DFT results

formula  system  theory  remark  result
NH2/NH-terminated amorphous Si3N4 (4.3 NH2/nm², 4.3 NH/nm²)  reaction N-H* + Ru(C6H6)(chd) → N-Ru(C6H6)(chd·H)* (Ru(C6H6)(chd) = (benzene)(1,3-cyclohexadiene)ruthenium) at a full inhibitor layer of acetylacetone (enol) (bound by Hacac + NH2* → C5H7O2* + NH3; 3.4 per nm²), less one molecule per cell,, 1.16 nm² surface unit cell, gas-phase pressure of 10 Pa  transition-state theory on HSE06-D3(BJ)//r2SCAN+rVV10  not checked against measurements; a spectator ligand has slipped on or left its metal; an unconfirmed saddle; its edge-sharing tetrahedra may be unusually reactive; one patch of a glass that a learned potential made; the product can fall back, so it assumes a further step that takes 1 s; the slab has a lower form; with estimated vibrations  log10 of the net rate per site in s⁻¹ at 150 °C, for this reaction in the absence of competing ones -33.1; log10 of the net rate per site in s⁻¹ at 250 °C, for this reaction in the absence of competing ones -29.7; log10 of the net rate per site in s⁻¹ at 350 °C, for this reaction in the absence of competing ones -27.4
clean Ru(0001)  reaction Ru(EtCp)2 → C14H17Ru* + H* (by C-H scission; Ru(EtCp)2 = bis(ethylcyclopentadienyl)ruthenium) at a full inhibitor layer of CF3COOH (bound by CF3COOH → C2O2F3* + ½ H2; 6.3 per nm²), 1.57 nm² surface unit cell, gas-phase pressure of 10 Pa  transition-state theory on optB88-vdW//r2SCAN+rVV10  not checked against measurements; from a constrained structure, not a true saddle; the final products' energy is unknown; the inhibitors move aside, over an unknown barrier; with estimated vibrations  log10 of the net rate per site in s⁻¹ at 150 °C, for this reaction in the absence of competing ones -43.5; log10 of the net rate per site in s⁻¹ at 250 °C, for this reaction in the absence of competing ones -35.5; log10 of the net rate per site in s⁻¹ at 350 °C, for this reaction in the absence of competing ones -30.0
methylated amorphous SiO2 with 2.8 Si-CH3/nm² and 1.4 OH/nm² (model of SiOCH)  reaction O-H* + PH2(tBu) → O-PH(tBu)* + H2 (PH2(tBu) = (tert-butyl)phosphine), 1.45 nm² surface unit cell, gas-phase pressure of 10 Pa  transition-state theory on ωB97M-V//r2SCAN+rVV10  r2SCAN+rVV10 missed its lab check on sticking probabilities; one patch of a glass that a learned potential made; the slab may have a lower form; with estimated vibrations  log10 of the net rate per site in s⁻¹ at 150 °C, for this reaction in the absence of competing ones -29.8; log10 of the net rate per site in s⁻¹ at 250 °C, for this reaction in the absence of competing ones -24.4; log10 of the net rate per site in s⁻¹ at 350 °C, for this reaction in the absence of competing ones -20.7; log10 of the net rate per site in s⁻¹ at 450 °C, for this reaction in the absence of competing ones -18.0
amorphous Al2O3 with 7.2 OH per nm²  reaction MoCl5 → MoCl4* + Cl* at a full inhibitor layer of ethanol (bound by EtOH + OH* → C2H5O* + H2O; 5.4 per nm²), less one molecule per cell,, 1.11 nm² cell, gas at 10 Pa  transition-state theory on r2SCAN+rVV10  not checked against measurements; a surface atom is drawn up, over an unknown barrier; from a constrained structure, not a true saddle; one patch of a glass that a learned potential made; the product can fall back, so it assumes a further step that takes 1 s; the slab has a lower form; the true top may be higher; with estimated vibrations  log10 of the net rate per site in s⁻¹ at 250 °C, for this reaction in the absence of competing ones -15.5; log10 of the net rate per site in s⁻¹ at 400 °C, for this reaction in the absence of competing ones -15.1; log10 of the net rate per site in s⁻¹ at 550 °C, for this reaction in the absence of competing ones -14.9
a-HfO2 with an OH site density of 6.7 sites/nm²  reaction O-H* + HfCl4 → O-HfCl3* + HCl, 1.19 nm² surface unit cell, gas-phase pressure of 10 Pa  transition-state theory on r2SCAN+rVV10  this method missed its lab check on sticking probabilities; one patch of a glass that a learned potential made  log10 of the net rate per site in s⁻¹ at 150 °C, for this reaction in the absence of competing ones -0.6; log10 of the net rate per site in s⁻¹ at 250 °C, for this reaction in the absence of competing ones 1.9; log10 of the net rate per site in s⁻¹ at 350 °C, for this reaction in the absence of competing ones 3.5; log10 of the net rate per site in s⁻¹ at 450 °C, for this reaction in the absence of competing ones 4.0
TiN (100), bare  reaction [C4H9S]* + Ru(PhEt)(Et-chd) → [C4H9S]Ru(PhEt)* + Et-chd (Ru(PhEt)(Et-chd) = (1-ethyl-1,4-cyclohexadiene)(ethylbenzene)ruthenium) at a full inhibitor layer of butanethiol (bound by BuSH → C4H9S* + ½ H2; 5.6 per nm²), 1.78 nm² surface unit cell, gas-phase pressure of 10 Pa  transition-state theory on r2SCAN+rVV10  not checked against measurements; from a constrained structure, not a true saddle; its electronic state is in doubt; the final products' energy is unknown; the reference layer relaxed to a lower form; with estimated vibrations  log10 of the net rate per site in s⁻¹ at 150 °C, for this reaction in the absence of competing ones -72.6; log10 of the net rate per site in s⁻¹ at 250 °C, for this reaction in the absence of competing ones -59.0; log10 of the net rate per site in s⁻¹ at 350 °C, for this reaction in the absence of competing ones -49.7
clean W(110)  reaction ZrCl4 → ZrCl3* + Cl* at a full inhibitor layer of butanethiol (bound by BuSH → C4H9* + S* + ½ H2; 2.7 per nm²), less one molecule per cell,, 1.48 nm² surface unit cell, gas-phase pressure of 10 Pa  transition-state theory on rev-vdW-DF2//r2SCAN+rVV10  not checked against measurements; no saddle was found; the product can fall back, so it assumes a further step that takes 1 s; the products lie above the transition state; with estimated vibrations  log10 of the net rate per site in s⁻¹ at 150 °C, for this reaction in the absence of competing ones -2.1; log10 of the net rate per site in s⁻¹ at 250 °C, for this reaction in the absence of competing ones -1.7; log10 of the net rate per site in s⁻¹ at 350 °C, for this reaction in the absence of competing ones -1.4
clean Cu(111)  reaction [C4H9S]* + MoCl5 → Cl* + [C4H9S]MoCl4 at a full inhibitor layer of butanethiol (bound by BuSH → C4H9S* + ½ H2; 6.1 per nm²), 1.48 nm² surface unit cell, gas-phase pressure of 10 Pa  transition-state theory on optB88-vdW//r2SCAN+rVV10  not checked against measurements; a higher saddle may lie on the way; an inhibitor lifts off the surface, over an unknown barrier; from a constrained structure, not a true saddle; includes a rearrangement of the surface; the adsorbed precursor is ionized, so this holds only at about one per cell; the separated products may be too high; the top may be a constrained point on the way into the layer; with estimated vibrations  log10 of the net rate per site in s⁻¹ at 250 °C, for this reaction in the absence of competing ones -13.8; log10 of the net rate per site in s⁻¹ at 400 °C, for this reaction in the absence of competing ones -10.9; log10 of the net rate per site in s⁻¹ at 550 °C, for this reaction in the absence of competing ones -9.0
clean Mo(110)  reaction AlMe3 → AlMe2* + Me* (AlMe3 = trimethylaluminium), 1.12 nm² surface unit cell, gas-phase pressure of 10 Pa  transition-state theory on optB88-vdW//r2SCAN+rVV10  r2SCAN+rVV10 missed its lab check on sticking probabilities; a lower path may exist; a lower, reacted state exists  log10 of the net rate per site in s⁻¹ at 150 °C, for this reaction in the absence of competing ones 4.5; log10 of the net rate per site in s⁻¹ at 250 °C, for this reaction in the absence of competing ones 4.4; log10 of the net rate per site in s⁻¹ at 350 °C, for this reaction in the absence of competing ones 3.7; log10 of the net rate per site in s⁻¹ at 450 °C, for this reaction in the absence of competing ones 1.4
clean Pt(111)  reaction EtOH → C2H5O* + H* (by C-H scission; EtOH = ethanol), 1.07 nm² surface unit cell, gas-phase pressure of 10 Pa  transition-state theory on optB88-vdW//r2SCAN+rVV10  r2SCAN+rVV10 missed its lab check on sticking probabilities; assumes that the H is carried off; its electronic state is in doubt  log10 of the net rate per site in s⁻¹ at 150 °C, for this reaction in the absence of competing ones 2.2; log10 of the net rate per site in s⁻¹ at 250 °C, for this reaction in the absence of competing ones 2.0; log10 of the net rate per site in s⁻¹ at 350 °C, for this reaction in the absence of competing ones 1.9; log10 of the net rate per site in s⁻¹ at 450 °C, for this reaction in the absence of competing ones 1.8
native oxide of molybdenum, modeled as amorphous MoO3 with 4.1 OH per nm²  reaction [C2H3O2]* + Hf(NMe2)4 → NMe2* + [C2H3O2]Hf(NMe2)3* (Hf(NMe2)4 = tetrakis(dimethylamido)hafnium) at a full inhibitor layer of acetic acid (bound by AcOH + OH* → C2H3O2* + H2O; 4.1 per nm²), less one molecule per cell,, 1.46 nm² surface unit cell, gas-phase pressure of 10 Pa  transition-state theory on HSE06-D3(BJ)//r2SCAN+rVV10  not checked against measurements; a structure isn't fully relaxed; from a constrained structure, not a true saddle; its electronic state is in doubt; one patch of a glass that a learned potential made; the product can fall back, so it assumes a further step that takes 1 s; the reference layer relaxed to a lower form; with estimated vibrations  log10 of the net rate per site in s⁻¹ at 150 °C, for this reaction in the absence of competing ones 1.4; log10 of the net rate per site in s⁻¹ at 250 °C, for this reaction in the absence of competing ones 0.9; log10 of the net rate per site in s⁻¹ at 350 °C, for this reaction in the absence of competing ones -1.4